α-quartz SiO2, pair made of a vacancy on the Si sublattice and interstitial H, charge -2, spin 1/2, about C1 symmetry, nucleus: O with 1 H at 1.40 Å and 1 Si at 1.55 Å, 2.77 Å from the atom with the most spin by HSE06 -> p-projected spin magnetization within the atom's PAW sphere 0.015 electrons